Within MACE-MPA-0 (machine-learned potential), Mo1 V6 [R-3] is found to have a volume of 13.7 Å3/atom.

Within r²SCAN, B1 P2 Ti6 [P-62m] is found to have a phonon contribution to the basal-plane electrical resistivity at 300 K of 68.76 uOhm cm, a c-axis resistivity due to electron-phonon scattering at 300 K of 11.40 uOhm cm, a λe-ph of 0.120 and a 300 K electron mean free path of 12.27 nm.

Ni3In2Se2 shandite (-1.5% (11-20) biaxial strain) was studied in r²SCAN, where its volume equals 16.9 Å3/atom.

Within LDA, Cu1 Mn1 N1 Ni2 [P4/mmm] (remark: not the ground state) is found to have a density of states within about 0.2 eV of the Fermi energy of 0.933 states/eV per atom, a spin polarization near EF of -14.24 % and a maximum local spin moment of 2.857 μ_B.

Within r²SCAN, Be1 Cd3 Te4 [I-42m] is found to have a frequency of the lowest Γ-point optical mode (negative values denote imaginary frequencies) of 41.96 cm⁻¹, a direction-averaged optical dielectric constant of 7.460 and a n_avg (long-wavelength limit, mean over directions) of 2.731.

Ca6 Se8 Zr1 [Fm-3m] was studied in DD-r2SCANH, where its theoretical smallest direct gap equals 3.164 eV.

ordered Cd0.5Hg0.5S [P-4m2] (2:2 superlattice) was studied in GGA-PBEsol, where its orientation-averaged phonon thermal conductivity at 300 K equals 1.810 W/(m K), its phonon thermal conductivity κph in the plane normal to c at 300 K equals 2.005 W/(m K), its κL along the c axis at 300 K equals 1.419 W/(m K) and its mean phonon thermal conductivity κph at 300 K, excluding phonon-isotope scattering equals 1.828 W/(m K).

Within r²SCAN, As1 Au1 Na1 Rb1 [Ama2] is found to have a formation energy from the elements of -0.54 eV/atom.

Within SevenNet-l3i5 (machine-learned potential), La1 Na1 O1 Se1 [P4/nmm] is found to have a volume of 21.4 Å3/atom.

Within HSE, Cs2NaRhI4Br2 [C2/m] is found to have a theoretical smallest direct gap of 2.492 eV.

Within GGA-PBEsol, PbSi3CGe3 [R3m] is found to have a frequency of the lowest Γ-point optical mode (negative values denote imaginary frequencies) of 48.50 cm⁻¹.

Br3 Zn1 [C2] was studied in GAM, where its transverse elastic wave velocity in the polycrystal equals 1.113 km/s and its elastic Debye temperature θD equals 112.2 K.